Calculated properties

compound & symmetry & theory & electron DOS mass mde [m_e] & conduction band effective density of states Nc at 300 K [per cm³] & ΔE to next CB [eV] & hole eff. mass [m_e] & valence band DOS mass [m_e] & effective density of states at the valence band edge at 300 K [per cm³] \\
\hline
IrSi3As2 & P1 & DFT-r2SCAN & 0.44 & 7.2e+18 & 0.82 & 0.52 & 0.83 & 1.9e+19 \\